DFT results

According to HSE06, In$_2$PdAu$_3$Sn$_3$ [P3m1, No. 156] has a calculated band gap of 0.00 eV.
At the HSE06 level, LiZrRhSi [F-43m, No. 216] shows an energy of formation of -0.96 eV per atom.
According to AM05, PtPdGeSi [Pm, No. 6] has a density of states within about 0.2 eV of the Fermi level of 0.261 states/eV per atom.
According to PBEsol, MnFe [Cmmm] (-2.4% biaxial strain in the (010) plane) (remark: doubtful) has a volume of 10.1 Å³ per atom.
At the PBEsol+D3 level, MgSbS2I [C2/m] shows a mean electron mass of 0.36 electron masses.
At the MACE-MPA-0 (machine-learned potential) level, FeAgCu2 [I-4m2] shows an elastic constant C44 of 65.90 GPa, a Poisson's ratio (Hill average) of 0.355, a longitudinal speed of sound in a polycrystal of 4.606 km/s, a transverse speed of sound in a polycrystal of 2.184 km/s and an elastic Debye temperature of 305.8 K.
According to r2SCAN, Ti$_2$Co$_3$NiSiGe$_3$ [P1, No. 1] ([100] axis strained uniaxially by -1%) has a longest distance from Ti to its first shell of neighbours of 3.218 Å and a mean transverse strain of 0.245 %.
At the HLE17 level, Pd4Ag5 [Immm] (on the lattice of Pd4Cu5) shows a density of states within about 0.2 eV of the Fermi level of 0.209 states/eV per atom.